First-principles data

At the r²SCAN+D3(BJ) level, monoclinic Cd2MgAsClI2 (Pm, monoclinic) shows an average ε∞ of 4.622 and a direction-averaged n(0) of 2.150. According to r2SCAN meta-GGA, Cu2ZnCdV2O8 (C2/m) has an average ε∞ of 6.117 and a direction-averaged n(0) of 2.473. According to DFT (PBEsol), LiZrRuBi (F-43m) (remark: doubtful) has an average ε∞ of 20.54 and a direction-averaged n(0) of 4.532. At the DFT (PBEsol) level, monoclinic PbSrBa2S4 (P2/m, monoclinic) shows an average ε∞ of 6.188 and a direction-averaged n(0) of 2.487. According to DFT (PBEsol), monoclinic PtSrBaO3 (C2/m, monoclinic) (remark: doubtful) has an average ε∞ of 6.343 and a direction-averaged n(0) of 2.519. According to DFT (PBEsol), half-Heusler PdZrGe (remark: doubtful) has an average ε∞ of 19.19, an average κL at 300 K of 18.20 W/m·K, an isotropic average of the lattice thermal conductivity tensor at 300 K in the absence of isotopic disorder of 19.55 W/m·K and a direction-averaged n(0) of 4.381. According to DFT (PBEsol), monoclinic Cd2BeSTe2 (Cm, monoclinic) (remark: doubtful) has an average ε∞ of 7.902 and a direction-averaged n(0) of 2.811. According to r2SCAN meta-GGA, monoclinic Ga2Al3InN6 (Cm, monoclinic) has an average ε∞ of 5.015 and a direction-averaged n(0) of 2.239. According to r2SCAN meta-GGA, rhombohedral Ba2NF (R-3m, rhombohedral) (+0.8% biaxial strain in the (0001) plane) (remark: doubtful) has an average ε∞ of 4.827 and a direction-averaged n(0) of 2.197. According to r2SCAN meta-GGA, tetragonal ZrBa6Se6S2 (I4/mmm, tetragonal) has an average ε∞ of 4.722, a direction-averaged n(0) of 2.173 and a signed birefringence (nε − nω) of -0.001. At the DFT (PBEsol) level, trigonal Cs6OTe2 (P-3m1, trigonal) shows an average ε∞ of 4.652, a direction-averaged n(0) of 2.157 and a signed birefringence (nε − nω) of 0.009. According to r²SCAN+D4, c-indium oxide (+2.4% biaxial strain in the (001) plane, other dimensions held) has an average ε∞ of 4.502 and a direction-averaged n(0) of 2.122. In the lab, unstrained In2O3 (Ia-3) shows an electronic permittivity of 3.95 and a refractive index of 2.1. According to DFT (PBEsol), monoclinic AlLiTe2O8 (C2/m, monoclinic) (on the lattice of LiAlSe2O8) (remark: doubtful) has an average ε∞ of 3.945 and a direction-averaged n(0) of 1.986. At the EV93 level, tetragonal lithium thiogallate (LiGaS2) (I-42d, tetragonal) (on the lattice of LiInS2) shows an average ε∞ of 4.395, a direction-averaged n(0) of 2.096 and a signed birefringence (nε − nω) of 0.129. According to DFT (PBEsol), monoclinic In4SrBaO8 (Pm, monoclinic) has an average ε∞ of 4.274 and a direction-averaged n(0) of 2.067. According to r2SCAN meta-GGA, hexagonal SrBa5B2P2O6 (P-6m2, hexagonal) has an average ε∞ of 4.608, a direction-averaged n(0) of 2.147 and a signed birefringence (nε − nω) of -0.053. At the r2SCAN meta-GGA level, monoclinic IrSbP (P21/c, monoclinic) (+1.5% biaxial strain in the (001) plane) (remark: doubtful) shows an average ε∞ of 18.18 and a direction-averaged n(0) of 4.263. At the r2SCAN meta-GGA level, tetragonal PdRbCsH4 (P-4n2, tetragonal) shows an average ε∞ of 2.742, a direction-averaged n(0) of 1.656 and a signed birefringence (nε − nω) of 0.019. According to DFT (PBEsol), Ba2LaNbO6 (C2/m) has an average ε∞ of 4.938 and a direction-averaged n(0) of 2.222. According to r²SCAN+D4, orthorhombic Zn2PN3 (Cmc21, orthorhombic) has an average ε∞ of 5.001 and a direction-averaged n(0) of 2.236. According to DFT-LDA, cubic AuScSr2O6 (Fm-3m, cubic) has an average ε∞ of 5.954, a direction-averaged n(0) of 2.440 and a signed birefringence (nε − nω) of 0.000. According to DFT-LDA, trigonal CdLiNaO2 (P3m1, trigonal) (+1.5% biaxial strain in the (11-20) plane) (remark: doubtful) has an average ε∞ of 4.689 and a direction-averaged n(0) of 2.165. At the r²SCAN+D3(BJ) level, YScLu4Ta2O14 (C2/m) shows an average ε∞ of 4.452 and a direction-averaged n(0) of 2.110. According to r2SCAN meta-GGA, trigonal TlCaO6Br (P312, trigonal) (on the lattice of CaTlO6I) (remark: doubtful) has an average ε∞ of 4.152 and a direction-averaged n(0) of 2.038.